First-principles data

α-Al2O3 (R-3c), Ga on Al's site next to Y on Al's site, charge +1, spin 1/2, about C1 symmetry, nucleus: Al with 6 O at 1.83 to 1.95 Å, 1.93 Å from the atom with the most spin
functional: HSE
remark: the isotropic part lacks core polarization
isotropic ²⁷Al hyperfine coupling a: -16.3 MHz
axial ²⁷Al hyperfine coupling b (A∥ = a + 2b): 1.23 MHz

2H-AlN, vacancy on the N sublattice paired with substitutional Li on the Al site, charge +2, spin 1/2, about Cs symmetry, nucleus: Al with 4 N at 1.87 to 1.88 Å, 1.88 Å from the atom with the most spin
functional: HSE
remark: the isotropic part lacks core polarization
isotropic ²⁷Al hyperfine coupling a: -28.5 MHz
axial ²⁷Al hyperfine coupling b (A∥ = a + 2b): 1.33 MHz